Relaxed structures from a DFT study of a Ga vacancy near the interface of pseudomorphic Al0.25Ga0.75N on GaN(0001)

They can include metastable forms and reference structures, such as a clean host or a free molecule. Learned potentials proposed many of the starting structures, and made any amorphous part.

A periodic cell (Al20Ga139N160, charge +2, net moment 1 μB), relaxed in r2SCAN:
319
Lattice="12.7344 0 0 0 11.0283 0 0 0 25.7721" pbc="T T T"
N 0.006 1.819 0.729
N 3.18 1.818 0.684
N 6.363 1.82 0.734
N 9.558 1.818 0.689
N 1.591 4.567 0.734
N 4.772 4.568 0.729
N 7.959 4.576 0.721
N 11.153 4.568 0.729
N -0.001 7.328 0.671
N 3.187 7.33 0.716
N 6.367 7.336 0.674
N 9.553 7.337 0.718
N 1.595 10.083 0.725
N 4.776 10.1 0.73
N 7.962 10.095 0.724
N 11.141 10.1 0.73
Ga 1.598 0.898 1.312
Ga 7.965 0.907 1.343
Ga 9.55 3.654 1.339
Ga 1.588 6.412 1.322
Ga 4.786 6.411 1.329
Ga 7.955 6.418 1.331
Ga 11.144 6.41 1.329
Ga 3.195 9.162 1.314
Ga 6.372 9.167 1.331
Ga 9.549 9.172 1.343
Ga 12.725 9.157 1.301
Ga 4.763 0.913 1.353
Ga 11.148 0.913 1.353
Ga 0.003 3.649 1.365
Ga 3.183 3.644 1.353
Ga 6.37 3.659 1.351
N 1.595 0.849 3.315
N 4.738 0.917 3.345
N 7.962 0.91 3.314
N 11.179 0.916 3.345
N 0.014 3.621 3.347
N 3.172 3.619 3.339
N 6.367 3.656 3.311
N 9.553 3.654 3.303
N 1.591 6.408 3.286
N 4.78 6.4 3.296
N 7.958 6.417 3.296
N 11.144 6.399 3.296
N 12.722 9.149 3.295
N 3.197 9.151 3.304
N 6.365 9.173 3.298
N 9.555 9.175 3.306
Ga 1.591 10.037 3.797
Ga 6.359 1.825 3.939
Ga 9.562 1.825 3.943
Ga 1.594 4.582 3.935
Ga 4.774 4.562 3.932
Ga 7.961 4.578 3.93
Ga 11.145 4.561 3.932
Ga 3.19 7.305 3.909
Ga 6.369 7.331 3.925
Ga 9.552 7.33 3.922
Ga 12.731 7.305 3.913
Ga 4.783 10.096 3.916
Ga 7.959 10.095 3.923
Ga 11.138 10.096 3.916
Ga 0.062 1.79 3.982
Ga 3.123 1.791 3.987
N 6.306 1.818 5.901
N 9.615 1.818 5.902
N 1.594 4.635 5.886
N 4.75 4.555 5.892
N 7.961 4.576 5.889
N 11.171 4.554 5.892
N 0.001 7.33 5.868
N 3.186 7.331 5.866
N 6.362 7.343 5.883
N 9.559 7.343 5.881
N 4.737 10.111 5.873
N 7.96 10.107 5.882
N 11.185 10.111 5.873
N 0.313 1.788 6.052
N 2.875 1.789 6.053
Ga 7.96 0.916 6.525
Ga 6.361 3.665 6.534
Ga 9.56 3.666 6.535
Ga 1.594 6.447 6.532
Ga 4.787 6.407 6.527
Ga 7.961 6.423 6.524
Ga 11.133 6.407 6.527
Ga 3.234 9.124 6.516
Ga 12.69 9.126 6.513
Ga 6.373 9.182 6.523
Ga 9.549 9.182 6.523
Ga 4.699 0.894 6.556
Ga 11.223 0.894 6.556
N 1.592 1.101 6.59
Ga 0.054 3.712 6.566
Ga 3.133 3.712 6.565
N 1.593 1.057 8.158
N 0.011 9.229 8.428
N 3.177 9.229 8.431
N 4.766 0.944 8.477
N 7.96 0.94 8.469
N 11.155 0.944 8.477
N 0.002 3.74 8.494
N 3.185 3.741 8.491
N 6.366 3.698 8.481
N 9.555 3.698 8.479
N 1.594 6.471 8.471
N 4.774 6.465 8.47
N 7.961 6.452 8.471
N 11.147 6.465 8.47
N 6.364 9.214 8.465
N 9.557 9.213 8.467
Ga 1.593 10.181 9.001
Ga 3.195 1.905 9.064
Ga 6.373 1.862 9.12
Ga 9.548 1.863 9.118
Ga 12.726 1.903 9.066
Ga 1.595 4.646 9.147
Ga 4.789 4.633 9.133
Ga 7.962 4.616 9.124
Ga 11.13 4.633 9.133
Ga 0.005 7.376 9.117
Ga 3.182 7.374 9.12
Ga 6.373 7.374 9.118
Ga 9.549 7.373 9.12
Ga 4.785 10.137 9.117
Ga 7.96 10.132 9.117
Ga 11.139 10.137 9.117
N 0.017 1.859 11.012
N 3.169 1.861 11.007
N 1.591 10.171 10.966
N 6.367 1.857 11.063
N 9.555 1.86 11.057
N 1.596 4.632 11.078
N 4.775 4.624 11.072
N 7.963 4.618 11.069
N 11.141 4.624 11.072
N 0.004 7.387 11.051
N 3.183 7.384 11.057
N 6.369 7.375 11.059
N 9.553 7.372 11.064
N 4.778 10.133 11.052
N 7.958 10.132 11.061
N 11.148 10.133 11.052
Ga 4.768 0.946 11.696
Ga 7.962 0.94 11.714
Ga 11.149 0.946 11.696
Ga 1.595 0.951 11.698
Ga 0.002 3.7 11.695
Ga 3.184 3.698 11.707
Ga 6.37 3.699 11.708
Ga 9.551 3.697 11.719
Ga 1.592 6.468 11.72
Ga 4.778 6.463 11.718
Ga 7.959 6.455 11.717
Ga 11.146 6.463 11.718
Ga 0.012 9.228 11.687
Ga 3.175 9.23 11.675
Ga 6.369 9.209 11.714
Ga 9.552 9.211 11.703
N 1.624 0.956 13.645
N 4.74 0.957 13.648
N 11.118 0.957 13.648
N 0.001 3.69 13.633
N 6.368 3.694 13.645
N 0.01 9.179 13.641
N 3.176 9.215 13.617
N 9.554 9.209 13.64
N 7.991 0.954 13.664
N 3.184 3.654 13.656
N 9.552 3.658 13.667
N 1.562 6.472 13.665
N 4.805 6.472 13.666
N 7.929 6.47 13.668
N 11.178 6.472 13.666
N 6.366 9.174 13.663
Ga 0.002 1.856 14.287
Al 3.184 1.855 14.273
Ga 6.366 1.855 14.287
Al 9.554 1.854 14.273
Ga 1.593 4.611 14.285
Ga 4.776 4.612 14.289
Ga 7.96 4.612 14.294
Ga 11.146 4.613 14.289
Al 0.003 7.376 14.272
Ga 3.184 7.377 14.286
Al 6.368 7.37 14.278
Ga 9.552 7.371 14.292
Ga 1.594 10.13 14.287
Ga 4.771 10.129 14.28
Ga 7.961 10.127 14.291
Ga 11.148 10.129 14.281
N 3.184 1.849 16.162
N 9.554 1.848 16.164
N 0.003 1.884 16.237
N 6.367 1.883 16.239
N 1.562 4.589 16.237
N 4.806 4.589 16.24
N 7.929 4.588 16.244
N 11.176 4.589 16.24
N 0.002 7.368 16.163
N 3.185 7.403 16.237
N 6.368 7.364 16.168
N 9.553 7.399 16.243
N 1.624 10.104 16.236
N 4.743 10.103 16.233
N 7.991 10.102 16.241
N 11.115 10.103 16.234
Ga 4.769 0.932 16.849
Ga 7.967 0.933 16.849
Ga 11.138 0.932 16.85
Al 0.002 3.687 16.845
Ga 3.184 3.679 16.85
Al 6.367 3.686 16.846
Ga 1.587 6.449 16.847
Ga 4.782 6.448 16.85
Ga 11.152 6.448 16.85
Al 3.185 9.202 16.846
Ga 6.367 9.194 16.849
Al 9.553 9.201 16.845
Ga 1.6 0.934 16.852
Ga 9.553 3.678 16.85
Ga 7.954 6.447 16.853
Ga 0.001 9.195 16.851
N 0.002 3.679 18.737
N 6.368 3.679 18.738
N 3.184 9.195 18.738
N 9.553 9.195 18.737
N 1.626 0.942 18.808
N 4.743 0.941 18.806
N 7.993 0.942 18.806
N 11.111 0.942 18.806
N 3.184 3.641 18.806
N 9.552 3.641 18.807
N 1.56 6.456 18.805
N 4.809 6.456 18.807
N 7.927 6.456 18.809
N 11.178 6.456 18.807
N 0.002 9.156 18.807
N 6.367 9.157 18.806
Ga 0.001 1.848 19.413
Al 3.185 1.841 19.412
Ga 6.369 1.848 19.412
Al 9.552 1.841 19.412
Ga 1.587 4.595 19.411
Ga 4.782 4.594 19.412
Ga 7.954 4.594 19.413
Ga 11.15 4.594 19.412
Al 0.002 7.355 19.411
Ga 3.185 7.362 19.412
Al 6.368 7.355 19.411
Ga 9.553 7.362 19.411
Ga 1.599 10.109 19.414
Ga 4.771 10.109 19.413
Ga 7.966 10.11 19.412
Ga 11.138 10.109 19.413
N 3.185 1.834 21.305
N 9.552 1.834 21.305
N 0.002 7.348 21.305
N 6.368 7.349 21.304
N 0.002 1.871 21.375
N 6.369 1.871 21.375
N 1.56 4.571 21.373
N 4.809 4.571 21.374
N 7.927 4.571 21.375
N 11.177 4.571 21.374
N 3.185 7.386 21.375
N 9.553 7.387 21.374
N 1.626 10.086 21.377
N 4.744 10.087 21.375
N 7.993 10.088 21.375
N 11.111 10.087 21.375
Ga 1.599 0.919 21.973
Ga 4.771 0.919 21.973
Ga 7.966 0.919 21.976
Ga 11.137 0.919 21.973
Al 0.001 3.671 21.975
Ga 3.185 3.664 21.973
Al 6.368 3.67 21.977
Ga 9.552 3.664 21.975
Ga 1.587 6.43 21.972
Ga 4.784 6.43 21.971
Ga 7.954 6.432 21.971
Ga 11.149 6.43 21.971
Ga 0 9.178 21.972
Al 3.186 9.185 21.974
Ga 6.369 9.179 21.973
Al 9.552 9.186 21.975
N 1.628 0.927 23.942
N 4.742 0.93 23.94
N 7.995 0.93 23.943
N 11.11 0.93 23.94
N 3.184 3.623 23.94
N 9.553 3.623 23.941
N 0.002 3.663 23.876
N 6.367 3.663 23.878
N 1.559 6.437 23.939
N 4.813 6.438 23.937
N 7.926 6.442 23.936
N 11.177 6.438 23.937
N 6.368 9.141 23.939
N 12.733 9.138 23.941
N 3.187 9.179 23.877
N 9.552 9.181 23.876
Ga 0 1.831 24.53
Al 3.186 1.827 24.541
Ga 6.368 1.83 24.537
Al 9.553 1.826 24.548
Ga 1.59 4.576 24.535
Ga 4.779 4.578 24.533
Ga 7.957 4.581 24.53
Ga 11.148 4.578 24.533
Al -0.001 7.335 24.533
Ga 3.187 7.339 24.521
Al 6.369 7.34 24.538
Ga 9.552 7.344 24.527
Ga 1.596 10.093 24.52
Ga 4.776 10.1 24.53
Ga 7.963 10.098 24.531
Ga 11.137 10.1 24.53

A periodic cell (Al20Ga139N160, charge +4, net moment 1 μB), relaxed in HSE06:
319
Lattice="12.7344 0 0 0 11.0283 0 0 0 25.7721" pbc="T T T"
N 3.177 1.834 0.672
N 6.344 1.83 0.723
N 9.526 1.832 0.661
N 12.704 1.842 0.706
N 1.585 4.577 0.724
N 4.757 4.575 0.729
N 7.938 4.584 0.711
N 11.123 4.585 0.706
N 3.175 7.329 0.714
N 6.35 7.34 0.671
N 9.534 7.345 0.708
N 12.72 7.323 0.663
N 4.772 10.108 0.719
N 7.944 10.101 0.709
N 11.11 10.101 0.698
N 1.579 10.097 0.782
Ga 1.575 0.961 1.246
Ga 12.671 9.147 1.244
Ga 4.755 0.918 1.326
Ga 7.944 0.913 1.308
Ga 11.104 0.915 1.289
Ga 3.172 3.656 1.339
Ga 6.356 3.667 1.331
Ga 9.529 3.663 1.308
Ga 12.712 3.684 1.315
Ga 1.576 6.416 1.31
Ga 4.776 6.413 1.318
Ga 7.94 6.422 1.311
Ga 11.119 6.419 1.306
Ga 3.215 9.153 1.271
Ga 6.364 9.169 1.309
Ga 9.523 9.176 1.316
N 1.554 0.922 3.29
N 4.731 0.911 3.333
N 7.933 0.91 3.285
N 11.107 0.906 3.265
N 6.35 3.665 3.302
N 9.533 3.664 3.284
N 12.718 3.678 3.285
N 1.58 6.416 3.296
N 4.76 6.407 3.3
N 7.943 6.422 3.286
N 11.127 6.426 3.285
N 3.186 9.168 3.306
N 6.352 9.169 3.287
N 9.531 9.179 3.288
N 12.691 9.159 3.28
N 3.158 3.614 3.352
Ga 1.566 10.089 3.418
Ga 12.685 1.838 3.845
Ga 6.352 1.834 3.903
Ga 9.52 1.834 3.899
Ga 1.575 4.575 3.916
Ga 4.76 4.564 3.918
Ga 7.945 4.586 3.908
Ga 11.118 4.586 3.894
Ga 3.174 7.318 3.895
Ga 6.358 7.33 3.907
Ga 9.53 7.341 3.898
Ga 12.718 7.319 3.888
Ga 4.785 10.098 3.895
Ga 7.942 10.102 3.89
Ga 11.105 10.109 3.873
Ga 3.13 1.779 3.953
N 12.507 1.966 5.784
N 6.351 1.839 5.875
N 9.528 1.837 5.872
N 4.745 4.538 5.891
N 1.592 4.592 5.895
N 7.948 4.588 5.877
N 11.126 4.596 5.87
N 0.007 7.342 5.867
N 3.177 7.337 5.873
N 6.357 7.332 5.878
N 9.543 7.356 5.872
N 4.806 10.106 5.873
N 7.954 10.118 5.863
N 11.125 10.12 5.856
N 3.042 1.705 6.098
Ga 7.953 0.92 6.513
Ga 11.088 0.909 6.522
Ga 6.372 3.671 6.53
Ga 9.534 3.674 6.512
Ga 12.725 3.731 6.525
Ga 1.593 6.428 6.541
Ga 4.805 6.37 6.522
Ga 7.958 6.417 6.517
Ga 11.097 6.403 6.511
Ga 6.429 9.157 6.52
Ga 9.495 9.181 6.513
Ga 4.88 0.871 6.579
Ga 3.153 3.703 6.594
Ga 3.508 9.011 6.63
Ga 12.415 9.019 6.611
N 2.221 0.796 6.74
N 2.046 0.858 7.99
N 0.012 9.219 8.445
N 4.849 0.919 8.492
N 7.976 0.921 8.463
N 11.15 0.922 8.463
N 0.016 3.711 8.472
N 3.207 3.74 8.511
N 6.383 3.688 8.481
N 9.566 3.688 8.468
N 1.601 6.448 8.479
N 4.793 6.449 8.467
N 7.974 6.445 8.467
N 11.156 6.467 8.459
N 3.229 9.177 8.475
N 6.388 9.196 8.466
N 9.571 9.208 8.463
Ga 1.628 10.073 9.041
Ga 3.337 1.938 9.123
Ga 9.514 1.863 9.132
Ga 7.972 4.616 9.131
Ga 11.114 4.653 9.135
Ga 0.015 7.339 9.149
Ga 6.39 7.361 9.131
Ga 9.55 7.369 9.13
Ga 7.973 10.12 9.136
Ga 6.425 1.864 9.15
Ga 12.471 2.017 9.217
Ga 1.608 4.623 9.166
Ga 4.822 4.633 9.153
Ga 3.205 7.316 9.16
Ga 4.838 10.123 9.168
Ga 11.128 10.13 9.158
N 3.192 1.853 11.026
N 1.603 10.156 10.969
N 0.008 1.856 11.061
N 6.383 1.852 11.08
N 9.565 1.852 11.062
N 1.602 4.618 11.088
N 4.788 4.615 11.083
N 7.975 4.61 11.07
N 11.152 4.616 11.068
N 0.013 7.377 11.065
N 3.193 7.366 11.079
N 6.378 7.366 11.066
N 9.562 7.365 11.066
N 4.794 10.124 11.081
N 7.969 10.124 11.071
N 11.155 10.127 11.073
Ga 1.616 0.938 11.709
Ga 4.793 0.935 11.735
Ga 7.971 0.93 11.743
Ga 0.01 3.721 11.746
Ga 3.198 3.698 11.737
Ga 6.385 3.694 11.731
Ga 9.557 3.692 11.738
Ga 7.967 6.446 11.734
Ga 1.601 6.457 11.749
Ga 4.795 6.452 11.746
Ga 11.148 6.458 11.739
Ga 0.016 9.214 11.716
Ga 3.194 9.212 11.704
Ga 6.386 9.194 11.742
Ga 9.554 9.197 11.728
Ga 11.13 0.923 11.754
N 1.627 0.95 13.643
N 3.181 9.209 13.631
N 7.997 0.948 13.679
N 11.12 0.949 13.677
N 4.748 0.951 13.668
N 0.005 3.688 13.658
N 3.189 3.651 13.671
N 6.374 3.689 13.657
N 9.559 3.654 13.675
N 1.567 6.464 13.68
N 4.81 6.466 13.681
N 7.936 6.463 13.675
N 11.181 6.465 13.674
N 0.015 9.175 13.653
N 6.373 9.168 13.678
N 9.559 9.203 13.653
Al 3.189 1.85 14.291
Ga 0.009 1.851 14.312
Ga 6.373 1.853 14.312
Al 9.554 1.853 14.3
Ga 1.599 4.607 14.316
Ga 4.784 4.606 14.313
Ga 7.963 4.607 14.314
Ga 11.146 4.609 14.317
Al 0.007 7.369 14.293
Ga 3.189 7.372 14.31
Al 6.374 7.364 14.299
Ga 9.555 7.365 14.313
Ga 1.6 10.124 14.308
Ga 4.777 10.12 14.305
Ga 7.967 10.12 14.315
Ga 11.149 10.116 14.311
N 3.182 1.845 16.173
N 9.554 1.846 16.18
N 0.004 1.88 16.249
N 0.002 7.365 16.175
N 6.369 7.36 16.18
N 1.624 10.103 16.247
N 4.744 10.1 16.247
N 11.117 10.099 16.25
N 6.367 1.88 16.252
N 1.564 4.587 16.254
N 4.805 4.586 16.253
N 7.931 4.585 16.254
N 11.175 4.587 16.255
N 3.185 7.4 16.25
N 9.553 7.395 16.253
N 7.991 10.1 16.255
Ga 1.601 0.931 16.869
Ga 4.767 0.93 16.865
Ga 7.967 0.931 16.866
Ga 11.137 0.931 16.866
Al 0.002 3.684 16.861
Ga 3.185 3.674 16.867
Al 6.368 3.683 16.86
Ga 9.552 3.676 16.868
Ga 1.586 6.449 16.865
Ga 4.783 6.446 16.865
Ga 7.952 6.445 16.867
Ga 11.153 6.448 16.866
Ga 0.003 9.191 16.868
Al 3.184 9.2 16.861
Ga 6.367 9.189 16.865
Al 9.552 9.198 16.861
N 6.363 3.68 18.746
N 12.732 3.678 18.747
N 3.179 9.195 18.749
N 9.549 9.195 18.748
N 1.621 0.94 18.819
N 4.738 0.94 18.816
N 7.987 0.942 18.815
N 11.109 0.941 18.817
N 3.18 3.64 18.816
N 9.548 3.643 18.816
N 1.557 6.456 18.816
N 4.803 6.456 18.816
N 7.923 6.455 18.816
N 11.174 6.456 18.816
N -0.001 9.158 18.818
N 6.362 9.157 18.815
Al 3.18 1.84 19.42
Ga 6.363 1.85 19.417
Al 9.546 1.841 19.416
Ga 12.732 1.849 19.42
Ga 1.582 4.594 19.416
Ga 4.779 4.594 19.417
Ga 7.947 4.594 19.418
Ga 11.146 4.594 19.416
Ga 3.181 7.364 19.42
Al 6.363 7.355 19.416
Ga 9.547 7.363 19.416
Al 12.732 7.356 19.419
Ga 1.596 10.108 19.423
Ga 4.764 10.108 19.42
Ga 7.961 10.109 19.416
Ga 11.133 10.108 19.419
N 3.175 1.836 21.314
N 9.542 1.837 21.306
N 6.359 7.351 21.308
N 12.728 7.352 21.312
N 6.358 1.874 21.377
N 12.729 1.873 21.383
N 1.553 4.575 21.377
N 4.8 4.575 21.377
N 7.917 4.575 21.377
N 11.167 4.575 21.376
N 3.177 7.389 21.384
N 9.542 7.387 21.375
N 1.617 10.09 21.388
N 4.734 10.089 21.383
N 7.982 10.09 21.375
N 11.104 10.088 21.381
Ga 1.592 0.922 21.973
Ga 4.762 0.922 21.967
Ga 7.956 0.922 21.966
Ga 11.124 0.923 21.963
Ga 3.177 3.668 21.967
Al 6.358 3.674 21.972
Ga 9.541 3.667 21.964
Al 12.727 3.677 21.969
Ga 1.578 6.433 21.966
Ga 4.777 6.433 21.968
Ga 7.943 6.435 21.966
Ga 11.139 6.435 21.963
Al 3.177 9.188 21.978
Ga 6.36 9.179 21.966
Al 9.54 9.187 21.965
Ga 12.727 9.18 21.971
N 4.731 0.934 23.936
N 7.976 0.933 23.933
N 11.092 0.935 23.931
N 3.173 3.631 23.936
N 9.536 3.633 23.93
N 6.353 3.67 23.876
N 12.724 3.675 23.872
N 1.548 6.442 23.937
N 4.8 6.442 23.938
N 7.912 6.447 23.933
N 11.162 6.447 23.93
N 6.355 9.143 23.935
N 3.172 9.185 23.892
N 9.534 9.183 23.866
N 1.613 0.931 23.955
N 12.725 9.145 23.951
Al 3.18 1.837 24.522
Ga 6.355 1.838 24.52
Al 9.531 1.836 24.52
Ga 12.711 1.844 24.501
Ga 1.581 4.582 24.517
Ga 4.767 4.583 24.523
Ga 7.942 4.588 24.514
Ga 11.129 4.588 24.508
Ga 3.175 7.338 24.507
Al 6.356 7.343 24.527
Ga 9.536 7.349 24.509
Al 12.721 7.334 24.516
Ga 1.584 10.1 24.517
Ga 4.771 10.107 24.509
Ga 7.949 10.102 24.51
Ga 11.115 10.104 24.497

A periodic cell (Al20Ga139N160, charge +4, net moment 1 μB), relaxed in HSE06:
319
Lattice="12.7344 0 0 0 11.0283 0 0 0 25.7721" pbc="T T T"
N -0.001 1.836 0.717
N 3.206 1.84 0.662
N 6.385 1.834 0.704
N 9.567 1.827 0.679
N 1.587 4.577 0.724
N 4.791 4.585 0.706
N 7.968 4.584 0.711
N 11.158 4.575 0.729
N 0.001 7.326 0.67
N 3.191 7.325 0.707
N 6.376 7.343 0.664
N 9.56 7.342 0.715
N 4.796 10.101 0.698
N 7.97 10.101 0.709
N 11.134 10.108 0.719
N 1.601 10.097 0.781
Ga 1.61 0.961 1.246
Ga 4.798 0.915 1.29
Ga 7.975 0.913 1.308
Ga 11.146 0.918 1.326
Ga 3.198 3.679 1.302
Ga 6.381 3.667 1.321
Ga 9.555 3.662 1.318
Ga 1.592 6.416 1.31
Ga 4.8 6.419 1.306
Ga 7.961 6.422 1.311
Ga 11.143 6.412 1.318
Ga 12.695 9.149 1.255
Ga 3.239 9.151 1.26
Ga 6.387 9.171 1.302
Ga 9.546 9.174 1.322
Ga 0.004 3.66 1.353
N 1.624 0.922 3.291
N 4.799 0.906 3.266
N 7.98 0.91 3.285
N 11.175 0.91 3.333
N 3.191 3.675 3.277
N 6.377 3.666 3.292
N 9.56 3.662 3.293
N 1.592 6.416 3.296
N 4.786 6.426 3.285
N 7.963 6.422 3.286
N 11.154 6.406 3.3
N 3.216 9.162 3.29
N 6.377 9.177 3.28
N 9.557 9.171 3.296
N 12.721 9.164 3.296
N 0.017 3.616 3.36
Ga 1.605 10.089 3.418
Ga 0.044 1.778 3.948
Ga 3.225 1.839 3.85
Ga 6.39 1.833 3.895
Ga 9.558 1.835 3.907
Ga 1.603 4.575 3.917
Ga 4.791 4.587 3.894
Ga 7.967 4.586 3.908
Ga 11.148 4.564 3.918
Ga 0.002 7.319 3.898
Ga 3.192 7.318 3.884
Ga 6.38 7.342 3.902
Ga 9.552 7.329 3.903
Ga 4.806 10.109 3.874
Ga 7.966 10.102 3.89
Ga 11.126 10.098 3.895
N 3.404 1.967 5.787
N 6.383 1.837 5.87
N 9.56 1.839 5.877
N 11.166 4.538 5.891
N 1.585 4.593 5.896
N 4.784 4.597 5.87
N 7.964 4.588 5.877
N 0 7.338 5.875
N 3.17 7.342 5.865
N 9.554 7.331 5.877
N 6.368 7.356 5.874
N 4.786 10.12 5.856
N 7.956 10.118 5.863
N 11.106 10.106 5.872
N 0.134 1.705 6.097
Ga 4.824 0.908 6.523
Ga 7.957 0.92 6.513
Ga 3.186 3.732 6.525
Ga 6.377 3.673 6.511
Ga 9.539 3.672 6.531
Ga 1.585 6.428 6.541
Ga 4.813 6.403 6.511
Ga 7.954 6.417 6.517
Ga 11.105 6.37 6.522
Ga 6.415 9.181 6.514
Ga 9.482 9.156 6.52
Ga 11.031 0.871 6.579
Ga 0.023 3.702 6.594
Ga 3.495 9.019 6.612
Ga 12.403 9.012 6.629
N 0.954 0.795 6.741
N 1.131 0.858 7.991
N 3.165 9.219 8.447
N 4.762 0.922 8.463
N 7.934 0.921 8.463
N 11.062 0.919 8.492
N 3.161 3.712 8.469
N 6.345 3.688 8.47
N 9.528 3.688 8.479
N 12.704 3.739 8.514
N 1.576 6.448 8.48
N 7.937 6.445 8.467
N 11.118 6.449 8.467
N 4.755 6.467 8.459
N 6.341 9.208 8.461
N 9.523 9.195 8.468
N 12.683 9.177 8.473
Ga 1.547 10.073 9.041
Ga 6.397 1.862 9.134
Ga 9.486 1.865 9.148
Ga 12.574 1.937 9.126
Ga 7.941 4.616 9.131
Ga 4.795 4.654 9.135
Ga 6.361 7.371 9.127
Ga 9.521 7.359 9.133
Ga 7.936 10.12 9.136
Ga 3.441 2.019 9.214
Ga 1.571 4.623 9.167
Ga 11.087 4.633 9.154
Ga 3.162 7.338 9.152
Ga 12.707 7.317 9.157
Ga 4.786 10.13 9.158
Ga 11.076 10.122 9.168
N 12.719 1.851 11.032
N 1.57 10.156 10.969
N 6.346 1.85 11.068
N 3.168 1.859 11.055
N 9.528 1.855 11.075
N 1.58 4.618 11.088
N 4.754 4.616 11.068
N 7.941 4.61 11.07
N 11.119 4.615 11.084
N 3.164 7.374 11.07
N 6.35 7.368 11.061
N 9.534 7.363 11.071
N 12.719 7.369 11.073
N 4.761 10.127 11.072
N 7.937 10.124 11.071
N 11.123 10.124 11.081
Ga 1.565 0.938 11.709
Ga 7.944 0.93 11.743
Ga 11.114 0.935 11.735
Ga 6.354 3.694 11.726
Ga 9.526 3.692 11.743
Ga 12.713 3.7 11.725
Ga 7.94 6.446 11.734
Ga 1.572 6.457 11.749
Ga 4.766 6.458 11.739
Ga 11.12 6.452 11.747
Ga 3.16 9.216 11.704
Ga 6.357 9.194 11.739
Ga 9.524 9.196 11.731
Ga 12.717 9.209 11.717
Ga 4.777 0.923 11.754
Ga 3.166 3.718 11.757
N 1.609 0.95 13.643
N 12.721 3.686 13.648
N 3.161 9.21 13.63
N 4.73 0.949 13.676
N 7.974 0.948 13.679
N 11.102 0.951 13.669
N 3.171 3.653 13.68
N 6.351 3.688 13.652
N 9.536 3.654 13.68
N 1.549 6.464 13.68
N 4.79 6.465 13.675
N 7.915 6.463 13.675
N 11.16 6.465 13.681
N 6.351 9.168 13.676
N 9.537 9.202 13.656
N 12.729 9.174 13.654
Al 3.168 1.849 14.294
Ga 6.357 1.855 14.317
Al 9.538 1.851 14.296
Ga 12.722 1.852 14.309
Ga 1.573 4.607 14.316
Ga 4.768 4.609 14.317
Ga 7.943 4.607 14.313
Ga 11.13 4.606 14.313
Ga 3.17 7.372 14.309
Al 6.355 7.363 14.297
Ga 9.536 7.365 14.315
Al 12.722 7.369 14.294
Ga 1.58 10.124 14.308
Ga 4.757 10.116 14.31
Ga 7.947 10.119 14.316
Ga 11.129 10.12 14.306
N 3.171 1.845 16.174
N 9.543 1.845 16.178
N 12.728 1.88 16.248
N 3.174 7.399 16.249
N 6.357 7.36 16.179
N 12.726 7.365 16.176
N 1.613 10.103 16.247
N 4.733 10.099 16.249
N 11.106 10.1 16.247
N 6.356 1.881 16.255
N 1.552 4.587 16.254
N 4.795 4.587 16.255
N 7.919 4.585 16.254
N 11.166 4.586 16.253
N 9.542 7.394 16.255
N 7.979 10.099 16.255
Ga 1.59 0.931 16.869
Ga 4.757 0.93 16.866
Ga 7.959 0.931 16.866
Ga 11.127 0.93 16.865
Ga 3.174 3.674 16.866
Al 6.359 3.684 16.863
Ga 9.542 3.675 16.865
Al 12.725 3.683 16.861
Ga 1.575 6.448 16.865
Ga 4.773 6.447 16.866
Ga 7.942 6.445 16.867
Ga 11.143 6.446 16.866
Al 3.173 9.199 16.862
Ga 6.357 9.189 16.866
Al 9.543 9.198 16.86
Ga 12.726 9.191 16.867
N 6.362 3.68 18.748
N 12.73 3.678 18.748
N 3.176 9.195 18.749
N 9.548 9.194 18.747
N 1.619 0.94 18.819
N 4.737 0.941 18.816
N 7.987 0.942 18.815
N 11.107 0.94 18.816
N 3.178 3.641 18.816
N 9.547 3.642 18.814
N 1.555 6.456 18.816
N 4.801 6.456 18.816
N 7.923 6.455 18.816
N 11.172 6.456 18.816
N 6.361 9.157 18.816
N 12.731 9.157 18.818
Al 3.179 1.841 19.42
Ga 6.364 1.849 19.416
Al 9.547 1.842 19.416
Ga 12.73 1.849 19.421
Ga 1.58 4.594 19.416
Ga 4.778 4.594 19.416
Ga 7.949 4.594 19.417
Ga 11.145 4.594 19.417
Ga 3.179 7.364 19.419
Al 6.364 7.355 19.415
Ga 9.547 7.363 19.417
Al 12.73 7.356 19.42
Ga 1.594 10.108 19.423
Ga 4.763 10.108 19.419
Ga 7.962 10.109 19.416
Ga 11.132 10.108 19.42
N 3.181 1.837 21.313
N 9.552 1.838 21.308
N -0.001 7.353 21.314
N 6.368 7.35 21.306
N 0.001 1.873 21.383
N 6.369 1.873 21.376
N 1.558 4.575 21.377
N 4.807 4.575 21.376
N 7.929 4.575 21.377
N 11.175 4.575 21.377
N 3.182 7.389 21.382
N 9.552 7.387 21.377
N 1.623 10.09 21.388
N 4.742 10.088 21.381
N 7.993 10.09 21.376
N 11.112 10.089 21.383
Ga 1.599 0.922 21.973
Ga 4.771 0.923 21.963
Ga 7.969 0.922 21.966
Ga 11.134 0.923 21.967
Al -0.001 3.676 21.97
Ga 3.183 3.669 21.966
Al 6.369 3.675 21.967
Ga 9.552 3.666 21.97
Ga 1.584 6.433 21.966
Ga 4.785 6.435 21.963
Ga 7.953 6.435 21.966
Ga 11.147 6.433 21.968
Ga -0.001 9.18 21.974
Al 3.183 9.188 21.975
Ga 6.371 9.179 21.962
Al 9.55 9.187 21.969
N 4.75 0.935 23.931
N 8.002 0.933 23.934
N 11.112 0.934 23.936
N 3.186 3.635 23.935
N 9.557 3.63 23.939
N 0.002 3.671 23.873
N 6.374 3.672 23.868
N 1.56 6.442 23.937
N 4.816 6.447 23.93
N 7.93 6.447 23.933
N 11.178 6.442 23.937
N 6.375 9.144 23.929
N 3.184 9.184 23.887
N 9.555 9.182 23.872
N 1.629 0.931 23.955
N 0.004 9.145 23.957
Al 3.198 1.839 24.515
Ga 6.379 1.84 24.507
Al 9.556 1.833 24.532
Ga 12.729 1.842 24.508
Ga 1.588 4.582 24.517
Ga 4.788 4.587 24.508
Ga 7.961 4.588 24.514
Ga 11.15 4.583 24.523
Al 0.001 7.335 24.522
Ga 3.189 7.337 24.502
Al 6.375 7.345 24.522
Ga 9.554 7.348 24.515
Ga 1.599 10.1 24.517
Ga 4.788 10.104 24.496
Ga 7.968 10.102 24.51
Ga 11.132 10.107 24.51
